First-principles data

Calculations on a surface O atom (bonded to H and Al, and to Ga of the adsorbate; 0.6 Å below the adsorbate-free surface's top heavy atom) beside intact adsorbed GaEt3 on amorphous Al$_{2}$O$_{3}$ surface with OH at an areal density of 7.2 nm⁻² (adsorbed at a surface density of 0.90 × 10¹⁴ per cm²) with r2SCAN+rVV10 (remark: one small patch, and a learned potential made the glass; the surface is metastable, as it has a lower form) yield an O–H bond length of 0.96 angstrom, an O–Al bond length of 1.83 angstrom and a surface–adsorbate O–Ga bond length of 2.07 angstrom.